Computed values

amorphous Al2O3 with 7.2 OH groups/nm², N atom (in C16H41HfN4; bonded to 2 C and Hf; one of 3 alike) of reacted Hf(NEt2)4 (turned into C16H41HfN4 (with H from the slab, on O)), coverage 0.45 per nm²; r²SCAN on r²SCAN+rVV10 geometries (remark: one small patch, and a learned potential made the glass; the surface is metastable, as it has a lower form; other products may be lower); N Bader charge (ground state) -1.31 e; final-state partial charge on N from Bader analysis, including the charge of the core hole -1.20 e; gain in QTAIM electron population of the adsorbate due to the core hole (exaggerates the charge transfer) 0.11; peak-to-peak variation of the initial-state nitrogen 1s shift among like atoms 0.09 eV
clean (10-10)-oriented AlN surface, N atom (bonded to 2 C and Hf, and to Al of the surface; one of 2 alike) of adsorbed HfCp(NMe2)3 (with a ligand detached from its metal), coverage 0.59 per nm²; r²SCAN on r²SCAN+rVV10 geometries (remark: partly dissociated, with a bond stretched by over 18%; at best metastable, as a reacted form is lower); N Bader charge (ground state) -1.46 e; final-state partial charge on N from Bader analysis, including the charge of the core hole -1.29 e; gain in QTAIM electron population of the adsorbate due to the core hole (exaggerates the charge transfer) 0.20; peak-to-peak variation of the initial-state nitrogen 1s shift among like atoms 0.25 eV